DFT results

formula & system & functional & remark & reactive adsorption energy from the gas (negative if exothermic) [eV] \\
\hline
OH on CH3-passivated amorphous SiO2 with 4.1 Si-bound CH3 groups per square nanometre & coverage 0.69 per nm², reacted: its O on 1 Si, CH3 came loose from the slab, and in the surface 1 Si-C bond opened & HSE06-D3//r²SCAN+rVV10 & not checked against measurements; one small patch, and a learned potential made the glass; other products may be lower & -2.35 \\
SiCl4 adsorbed on GaN(0001), with H on three in four of the top Ga atoms & coverage 0.95 per nm², reacted: split into SiH2Cl2 (with H2 from the surface, on Ga) and 2 × Cl (on Ga), 2 Si-Cl bonds opened & ωB97M-V//r²SCAN+rVV10 & not checked against measurements; the slab has an unscreened polarization field; other products may be lower & -1.66 \\